Simulation summary

With r2SCAN + T-matrix and Boltzmann transport, we obtain for an indium-on-carbon substitution in 3C-silicon carbide (1 × 10^20 defects per cm^3, each with charge +1 and 2 unpaired electrons, no phonon scattering by free carriers) (remark: this method missed its lab check on dopants that give free carriers; leaves out scattering by the defect's spin or reorientation; rough, as its electronic state depends on the k-points) an average mass-only phonon-defect scattering rate at 2 THz of 1.1 ns⁻¹, an average mass-only phonon-defect scattering rate at 3 THz of 9.2 ns⁻¹, an average mass-only phonon-defect scattering rate at 4 THz of 68 ns⁻¹, an average mass-only phonon-defect scattering rate at 6 THz of 320 ns⁻¹, an average mass-only phonon-defect scattering rate at 8 THz of 84 ns⁻¹ and an average mass-only phonon-defect scattering rate at 12 THz of 73 ns⁻¹.
Calculations on Na on In's site in bixbyite In2O3 (space group Ia-3) (C2-symmetric In site, charge -2, no free-carrier scattering, 1e20 defects/cm³) with PBEsol (partly with r2SCAN force constants) + T-matrix and Boltzmann transport (remark: the same calculation in r2SCAN missed its lab check on dopants that give free carriers; the change in the bonds probably reaches beyond the atoms calculated) yield an average mass-only phonon-defect scattering rate at 0.5 THz of 0.011 ns⁻¹, an average mass-only phonon-defect scattering rate at 1 THz of 0.16 ns⁻¹, an average mass-only phonon-defect scattering rate at 1.5 THz of 0.74 ns⁻¹, an average mass-only phonon-defect scattering rate at 2 THz of 2.2 ns⁻¹, an average mass-only phonon-defect scattering rate at 3 THz of 9.7 ns⁻¹ and an average mass-only phonon-defect scattering rate at 4 THz of 32 ns⁻¹.
With r2SCAN + T-matrix and Boltzmann transport, we obtain for Fe on Hf's site in monoclinic HfO2 (space group P21/c) (charge -2, 4 unpaired electrons, no free-carrier scattering, 1e20 defects/cm³) (remark: this method missed its lab check on dopants that give free carriers; leaves out scattering by the defect's spin or reorientation; the host's anharmonic force constants fit less well than usual) an average mass-only phonon-defect scattering rate at 1.5 THz of 0.50 ns⁻¹, an average mass-only phonon-defect scattering rate at 2 THz of 1.6 ns⁻¹, an average mass-only phonon-defect scattering rate at 3 THz of 9.9 ns⁻¹, an average mass-only phonon-defect scattering rate at 4 THz of 34 ns⁻¹, an average mass-only phonon-defect scattering rate at 6 THz of 48 ns⁻¹ and an average mass-only phonon-defect scattering rate at 8 THz of 32 ns⁻¹.
With r2SCAN + T-matrix and Boltzmann transport, we obtain for a cerium-on-zinc substitution in wurtzite zinc oxide (space group P6₃mc) (q = +2, n_def = 1 × 10²⁰ cm⁻³, no scattering by free carriers) (remark: this method missed its lab check on dopants that give free carriers; the longest shear waves are probably too slow) an average mass-only phonon-defect scattering rate at 0.5 THz of 0.017 ns⁻¹ and an average mass-only phonon-defect scattering rate at 1 THz of 0.30 ns⁻¹.
With r2SCAN + T-matrix and Boltzmann transport, we obtain for Ta on In's site in wurtzite InN (space group P63mc) (charge +2, no free-carrier scattering, 1e20 defects/cm³) (remark: this method missed its lab check on dopants that give free carriers) an average mass-only phonon-defect scattering rate at 0.5 THz of 0.0070 ns⁻¹, an average mass-only phonon-defect scattering rate at 1 THz of 0.13 ns⁻¹, an average mass-only phonon-defect scattering rate at 1.5 THz of 0.86 ns⁻¹, an average mass-only phonon-defect scattering rate at 2 THz of 4.8 ns⁻¹, an average mass-only phonon-defect scattering rate at 3 THz of 18 ns⁻¹ and an average mass-only phonon-defect scattering rate at 4 THz of 13 ns⁻¹.
Calculations on Ge on Zn's site in ZnInGaO4 (space group R3m) (ordered model, charge +2, no free-carrier scattering, 1e20 defects/cm³) with HSE06 (partly with r2SCAN force constants) + T-matrix and Boltzmann transport (remark: the same calculation in r2SCAN missed its lab check on dopants that give free carriers; the real, disordered material conducts heat much less well) yield an average mass-only phonon-defect scattering rate at 1.5 THz of 0.0067 ns⁻¹ and an average mass-only phonon-defect scattering rate at 4 THz of 1.9 ns⁻¹.
With PBEsol (partly with r2SCAN force constants) + T-matrix and Boltzmann transport, we obtain for Se on C's site in C (space group Fd-3m) (charge +1, 1 unpaired electron, no free-carrier scattering, 1e20 defects/cm³) (remark: the same calculation in r2SCAN missed its lab check on dopants that give free carriers; leaves out scattering by the defect's spin or reorientation; from a small supercell, whose images affect the defect strongly) an average mass-only phonon-defect scattering rate at 4 THz of 2.0 ns⁻¹, an average mass-only phonon-defect scattering rate at 6 THz of 20 ns⁻¹, an average mass-only phonon-defect scattering rate at 8 THz of 240 ns⁻¹, an average mass-only phonon-defect scattering rate at 12 THz of 170 ns⁻¹, an average mass-only phonon-defect scattering rate at 16 THz of 68 ns⁻¹ and an average mass-only phonon-defect scattering rate at 24 THz of 79 ns⁻¹.